DFT results

HSE06 predicts that Ruddlesden-Popper Rb3Cd2Cl7(001) (d_slab = 13.1 Å) has an IP of 6.8 eV.
HSE06 gives HgSbAs(11-20) in #160 (d_slab = 5.8 Å) an IP of 4.7 eV.
HSE12 gives Fr5Br2I3(110) in #12 (d_slab = 20.3 Å) an IP of 6.0 eV.
HSE06 predicts that anti-PbCl2-type Cs2S(010) (d_slab = 13.2 Å) has an IP of 3.2 eV.
mTASK predicts that MgCd4O5(100) in #82 (d_slab = 3.9 Å) has an IP of 5.4 eV.
r²SCAN gives Pb4S3Se(010) in #11 (d_slab = 4.2 Å) an IP of 5.0 eV.
HISS+SOC gives the (100) surface of AlSb in P42/mnm (7.5 Å film) an IP of 4.9 eV. In experiments on AlSb (F-43m), the ionisation energy is 5.2 eV.
PBEsol gives the (100) surface of Ba2CaS3 in Immm (4.3 Å film) an IP of 4.1 eV.
PBEsol+D3(BJ) gives a (100)-oriented slab of Ba2MgAsSb (ca. 10 Å thick, in the ordered crystal's own setting, outermost Ba sites occupied by Sr) an IP of 3.3 eV.
LDA gives a 2D sheet of ZrWMoS6 in #8 (layer count 1) an IP of 6.4 eV.
HSE06 gives Rb2VCl3F(100) in #71 (d_slab = 6.3 Å) (remark: not the ground state) an IP of 3.8 eV.
TASK gives AgCl(11-20) in #160 (d_slab = 8.4 Å) an IP of 6.8 eV. Experimentally, AgCl (Fm-3m) has an ionisation energy of 7.55 eV (UPS).
r2SCAN+D3(BJ) predicts that a 2D sheet of In3GaSe3S in #26 (number of layers: 2) (remark: doubtful) has an IP of 6.0 eV.
r2SCAN+D3(BJ)-ATM predicts that In3GaP4(100) in #121 (d_slab = 11.5 Å) has an IP of 5.5 eV.
r²SCAN gives RbBi2Br7(100) in #2 (d_slab = 14.7 Å) an IP of 6.8 eV.
r²SCAN gives Mg2HgZnSe4(100) in #121 (d_slab = 14.8 Å) an IP of 5.9 eV.